Computed values

## thermal ALD of Ir on Ir(111) from Ir(acac)(CO)2, then N2H4, doses: 10 Pa for 2 s then 100 Pa for 10 s, with 5 s purges, acac: acetylacetonate
a mean-field microkinetic model on RPBE//rev-vdW-DF2 (worse than guessing on published processes) results
remark: this model missed its lab check; the model has no sink for the precursor's carbon, so any that stays limits growth
lowest deposition temperature within the ALD window, scanned from 50 to 400 °C: 300 °C

## Mo(110) surface under thermal ALD of Mo with MoOF4, CH3CH2I and H2 supplied in turn, doses: 10 Pa for 2 s then 100 Pa for 10 s then 100 Pa for 10 s, with 5 s purges
a mean-field microkinetic model on optB88-vdW//rev-vdW-DF2 (worse than guessing on published processes) results
remark: this model missed its lab check; saturation is unsure, as dense layers rebuild the surface
lowest deposition temperature within the ALD window, scanned from 50 to 400 °C: 300 °C
highest temperature of the ALD window, scanned from 50 to 400 °C: 400 °C

## thermal ALD of Ru films on a Ru(10-15) substrate by alternating pulses of Ru(η4-C4H6)(η6-C6H5Et) and HCOOH, doses: 10 Pa for 2 s then 100 Pa for 10 s, with 5 s purges, PhEt: ethylbenzene
a mean-field microkinetic model on RPBE//rev-vdW-DF2 (worse than guessing on published processes) results
remark: this model missed its lab check; every site acts as a step edge in the model; the precursor already loosens a ligand as it lands; the model has no sink for the precursor's carbon, so any that stays limits growth
lowest deposition temperature within the ALD window, scanned from 50 to 400 °C: 225 °C

## thermal ALD of Rh on Rh(111) using RhCl3 and B2H6, doses: 10 Pa for 2 s then 100 Pa for 10 s, with 5 s purges
a mean-field microkinetic model on optB88-vdW//rev-vdW-DF2 (worse than guessing on published processes) results
remark: this model missed its lab check; saturation is unsure, as dense layers rebuild the surface
lowest deposition temperature within the ALD window, scanned from 50 to 400 °C: 100 °C
highest temperature of the ALD window, scanned from 50 to 400 °C: 325 °C